DFT results

GW (G0W0@r2SCAN) predicts that tavorite iron fluorosulfate (C2/c) has a theoretical minimum direct band gap of 4.25 eV, a theoretical band gap with SOC of 4.24 eV, a Z factor at the valence band edge of 0.70 and a renormalisation factor Z at the conduction-band minimum of 0.62.
HSE06 hybrid DFT gives V2O3F (Amm2) a theoretical minimum direct band gap of 2.17 eV.
HSE06 hybrid DFT predicts that CuMg2TeO6 (P1) has a theoretical minimum direct band gap of 3.85 eV and a theoretical band gap with SOC of 3.76 eV.
HSE06 hybrid DFT predicts that AcCoIO6 (P312) has a theoretical minimum direct band gap of 2.98 eV and a theoretical band gap with SOC of 2.98 eV.
r2SCAN+U predicts that the copper manganese oxide Cu2MnO5 (C2/m) has a theoretical minimum direct band gap of 0.35 eV.
r2SCAN+rVV10 gives the cesium rhodium chloride Cs3RhCl7 (P4/mbm) a theoretical minimum direct band gap of 0.16 eV.
HSE06 hybrid DFT predicts that Sr2SiSe2S2 (P21/m) has a theoretical minimum direct band gap of 3.53 eV and a theoretical band gap with SOC of 3.21 eV.
r2SCAN+rVV10 gives Tl2CeScTe4 (P2/m) a theoretical minimum direct band gap of 0.72 eV and a theoretical band gap with SOC of 0.50 eV.
HSE06 hybrid DFT gives Fe3Ga2Si3 (P-1) a theoretical minimum direct band gap of 0.52 eV.
HSE06 hybrid DFT gives C14H15BrN2O (P-1) a theoretical minimum direct band gap of 4.19 eV and a theoretical band gap with SOC of 4.15 eV.
HSE06 hybrid DFT predicts that Mg2GeS4 (I-42m) has a theoretical minimum direct band gap of 4.31 eV and a theoretical band gap with SOC of 4.04 eV.
HSE06 hybrid DFT gives the lithium barium gold antimonide LiBa2AuSb2 (P-6m2) a theoretical minimum direct band gap of 0.12 eV and a theoretical band gap with SOC of 0.00 eV.